First-principles data

1. L12 Pt3Zn in Pm-3m: DFT (PBE) ρ 17.81 g/cm³, mean NN distance 2.778 Å, lattice parameter a 3.929 Å, Pt-site bond length averaged over the 12 nearest neighbours 2.778 Å; vs lab value: a = 3.893 Å (L1_2, below about 800 C)
2. NaSbSeTe, 2D form, uniaxial strain ε$_{xx}$ = +2.4%, x ∥ shortest lattice vector: HSEsol VBM depth below vacuum 5.09 eV
3. BaFe$_2$ZrO$_6$ in R3: rigid-ion Morse (force field) elastic stiffness coefficient c$_{44}$ 55.85 GPa, Hill-averaged Poisson ratio 0.297, polycrystalline longitudinal sound velocity 6.382 km/s, transverse wave speed c$_T$ in a polycrystalline solid 3.431 km/s, Debye temperature from elastic constants 493.6 K
4. diiron boride in I4/mcm: DFT (PBE) magnetic moment 1.36 μB per atom; vs lab value: saturation moment per atom = 1.28 μB (Al2Cu type, bulk magnetic measurements)
5. NaLaScNbO$_6$ in C2/m, under uniaxial strain of +2% in the [100] direction: r2SCAN meta-GGA (remark: doubtful) hole conductivity effective mass (directional harmonic mean) 3.214 mₑ
6. Ag$_4$BaN$_2$ in I4$_1$/amd: DFT (PBE) electronic DOS in a window of about ±0.4 eV centered on the Fermi energy 0.171 states/eV per atom
7. NaGaO2 in R-3m: DFT-LDA calculated bandgap energy 3.11 eV
8. magnesium phosphide in P$\bar{3}$m1: r2SCAN meta-GGA Debye temperature from elastic constants 448.8 K